Computed values

Calculations on a (110)-oriented Ag3KTe2 surface (C2/m) (thickness t = 8.6 Å) with PBEsol+D3(BJ) (remark: doubtful: it includes the strain energy of another functional's geometry) yield a surface energy γ of 0.65 J/m^2.